Calculated properties

formula & case & functional & remark & result \\
\hline
gaseous 1,4-C6H4(NH2)2 & name: 1,4-diaminobenzene & G0W0@ωB97X-D3(BJ)//ωB97X-D3(BJ) & not checked against measurements & binding energy of occupied level 16 (counted from the highest, with levels of like energy grouped) 22.5 eV; binding energy of occupied level 17 (counted from the highest, with levels of like energy grouped) 23.3 eV; binding energy of occupied level 18 (counted from the highest, with levels of like energy grouped) 25.5 eV; binding energy of occupied level 19 (counted from the highest, with levels of like energy grouped) 28.2 eV \\
gaseous BCl2(NEt2) & name: dichloro(diethylamino)borane & G0W0@ωB97X-D3(BJ)//ωB97X-D3(BJ) & not checked against measurements & binding energy of occupied level 16 (counted from the highest, with levels of like energy grouped) 20.4 eV; binding energy of occupied level 17 (counted from the highest, with levels of like energy grouped) 21.2 eV; binding energy of occupied level 18 (counted from the highest, with levels of like energy grouped) 23.6 eV; binding energy of occupied level 19 (counted from the highest, with levels of like energy grouped) 24.7 eV; binding energy of occupied level 20 (counted from the highest, with levels of like energy grouped) 25.0 eV; binding energy of occupied level 21 (counted from the highest, with levels of like energy grouped) 25.7 eV \\